ordered In₀.₆Ga₀.₄Sb (space group I4̄m2, tetragonal), (100) surface plane, 4.5 Å film; PBEsol; calculated direct gap Eg,dir: 0.706 eV
PbZr₂C MAX phase, (112̄0) surface plane, 8.4 Å film; PBEsol; workfunction: 3.53 eV
Mn2CoAl (space group F-43m), W substituting for Mn (next to 4 Co and 4 Mn), 1 in 16; PBEsol (remark: doubtful); calculated electronic gap between occupied and empty levels: 0.000 eV
Sc₅SiSe₄S (space group C2/m, monoclinic); r2SCAN; mean nearest-neighbour (NN) distance of selenium for a coordination number of 4: 2.734 Å; mean nearest-neighbour (NN) distance of sulfur for a coordination number of 4: 2.588 Å
KAsSeO₆ (space group P312, trigonal); r2SCAN; lattice parameter a: 4.822 Å; c-axis lattice parameter: 6.071 Å
Co₇V (space group Fm3̄m, cubic), neutral vanadium vacancy, 32-atom cell; PBEsol (remark: doubtful); density of states within about 0.4 eV of the Fermi energy: 1.285 states/eV per atom; near-EF spin polarization: -40.73 %; net spin magnetization integrated over the cell: 35.46 Bohr magnetons; maximum local spin moment: 1.524 Bohr magnetons
BiPtBaO₆ (space group P312, trigonal), F atom occupying an O lattice site, 1 in 18; r2SCAN; lattice parameter a: 5.478 Å; c-axis lattice parameter: 5.758 Å; average nearest-neighbor distance at the 2-coordinate dopant site: 2.218 Å; change in cell volume per atom: 0.532 %
InAu₄Si (space group P1̄, triclinic), (100) surface plane, 8.9 Å film; r2SCAN (remark: doubtful: it includes the strain energy of another functional's geometry); surface energy per unit area: 0.70 J/m²
AlAuClBr₃, Se atom occupying a Br lattice site (site 2 of 3) in a sheet, 1 in 18; r2SCAN; net spin magnetization integrated over the cell: 1 Bohr magnetons; maximum local spin moment: 0.401 Bohr magnetons
InGa3P3Sb (space group P3m1), (11-20) surface, 10.1 Å film; mBEEF; electron affinity (EA): 3.91 eV
TlAt (space group Fm-3m), (001) surface, 3.5 Å film; PBEsol; surface energy per unit area: 0.14 J/m²
Al₄TaSc (space group F4̄3m, cubic), neutral Ta vacancy, 24-atom cell; OFR2 (remark: doubtful); density of states within about 0.4 eV of the Fermi energy: 0.275 states/eV per atom
ScMg2Cu2 (space group P-1); LDA; atomic volume: 17.6 Å3/atom
InPd₃ (space group Pm3̄m, cubic); BEEF-vdW; density of states within about 0.4 eV of the Fermi energy: 0.739 states/eV per atom
NbMo2Si6 (space group C222), Hf substituting for Mo, 1 in 8; r2SCAN; substitution energy: 0.08 eV
Ag₃Ti₂ (space group P4/nmm, tetragonal), (100) surface plane, 10.0 Å film; HSE06; density of states within about 0.2 eV of the Fermi energy: 0.390 states/eV per atom; near-EF spin polarization: -25.90 %; maximum local spin moment: 1.635 Bohr magnetons